First-principles data

- IrInO4 (I41md): MACE-MPA-0 (machine-learned potential) frequency of the lowest Γ-point optical mode (negative values denote imaginary frequencies) 85.27 cm⁻¹
- Au2In2Bi(100) (Cmc21), t_film = 6.4 Å: PBEsol (remark: doubtful) density of electronic states g(E) within roughly 0.2 eV on either side of the Fermi level 0.275 states/eV per atom
- Cu2CdSnTe4 (I-42m), Cr substituting for Cu, 1 in 8: PBEsol lattice parameter along the a axis 6.225 Å, lattice parameter c 12.32 Å, average of the 4 shortest interatomic distances from the doping site 2.663 Å, relative change in volume per atom 1.350 %
- In7AlP4As4 (Cmm2), neutral As vacancy (next to 4 In), 32-atom cell, from the pure elements: PBEsol formation energy E_f 2.42 eV
- La2Zn5Al3 (P-4m2), neutral La vacancy, 40-atom cell: SOGGA density of electronic states g(E) within roughly 0.4 eV on either side of the Fermi level 0.461 states/eV per atom
- Ca2In4O7N (P1), pair arrangement: intermediate: PBE0 (remark: doubtful: it includes the strain energy of another functional's geometry) pair interaction energy (negative = attractive) 0.064 eV
- Ni4ZnO5 (Immm), (001) surface, 7.3 Å film: HSEsol (remark: not the ground state) net spin moment 0.80 Bohr magnetons per atom
- LiAgSb2O4 (Pm): PBEsol heat of formation -1.25 eV per atom
- TaNb3P4 (Cm): HSEsol calculated E_gap (HOMO-LUMO) 0.000 eV
- V13Pd3 (Amm2), neutral V vacancy (site 3 of 7), 32-atom cell, Pd-rich: HSE06 (remark: doubtful: it includes the strain energy of another functional's geometry) formation energy E_f 3.06 eV
- PdGaF6 (P-1), neutral F vacancy (site 2 of 3), 32-atom cell: r2SCAN density of electronic states g(E) within roughly 0.4 eV on either side of the Fermi level 0.375 states/eV per atom
- FePtCu2(110) (P4mm), t_film = 7.6 Å: PBEsol density of electronic states g(E) within roughly 0.2 eV on either side of the Fermi level 0.714 states/eV per atom, degree of spin polarisation around EF -45.04 %, largest atomic spin magnetic moment 2.999 μB
- Sc3In2Al (P4/mmm), neutral V_Al, 24-atom supercell, referenced to the pure elements: LAK (remark: doubtful: it includes the strain energy of another functional's geometry) formation energy E_f 2.10 eV
- SrLaIn, (10-10) film, about 10 Å thick: TASK work function 2.75 eV
- HfZrTi2N4(11-20) (R-3m), t_film = 7.8 Å: HSE06 density of electronic states g(E) within roughly 0.2 eV on either side of the Fermi level 0.302 states/eV per atom
- ordered SnS1.5Te0.5 (P3m1): r2SCAN+D3(BJ) density of electronic states g(E) within roughly 0.4 eV on either side of the Fermi level 0.195 states/eV per atom
- La2PdNi3As4 (P-4m2), neutral As-on-Ni antisite (4-fold site), 30-atom cell: r2SCAN+rVV10 density of electronic states g(E) within roughly 0.4 eV on either side of the Fermi level 0.402 states/eV per atom
- SrTi3O7 (P21/m): r2SCAN mean atomic volume 12.2 Å^3/atom
- Rb2PdBr2ClI (Amm2): LAK (remark: doubtful) orientationally averaged effective hole mass (harmonic average) 2.216 mₑ
- Ta3S2 (I4/mmm): LDA density of electronic states g(E) within roughly 0.4 eV on either side of the Fermi level 0.522 states/eV per atom
- UNi2P2 (I4/mmm): TM density of electronic states g(E) within roughly 0.4 eV on either side of the Fermi level 1.079 states/eV per atom, degree of spin polarisation around EF 37.26 %, largest atomic spin magnetic moment 1.770 μB
- In3Al2P2As3 (Imm2): PET-OMat-S+D3(BJ) (machine-learned potential) (remark: without LO-TO splitting) top zone-centre optical mode 397 cm⁻¹
- LuNiAl2(001) (Cmcm), t_film = 13.5 Å: r2SCAN+rVV10 calculated E_gap 0.00 eV
- Sc6PdSi2 (P31m), Ge substituting for Si, 1 in 6: r2SCAN (remark: doubtful: the cells may differ in a second way, such as a distortion that only some of them made, so their differences needn't come from the stated change) lattice parameter along the a axis 7.346 Å, lattice parameter c 3.948 Å, average of the 9 shortest interatomic distances from the doping site 2.928 Å, relative change in volume per atom 0.080 %